H2_ad → 2 H_ad on Mo(110) with a preadsorbed Cl layer of 8.9 atoms nm⁻², simulation cell of 1.12 nm² in the surface plane; optB88-vdW//rev-vdW-DF2 (remark: the same calculation in rev-vdW-DF2 missed its lab check on clean surfaces' barriers; the layer rearranges into a higher form than its reference, and a lower one may exist); transition-state energy relative to the separately adsorbed products: 0.89 eV
gas-phase reaction GeMe3(OiPr) → GeMe3(OH) + propene; PBE0-D3(BJ) (remark: not checked against measurements); enthalpy of reaction at 298 K: 69.1 kJ mol⁻¹; entropy change of the reaction at 298 K and 1 bar: 182 J/(mol K)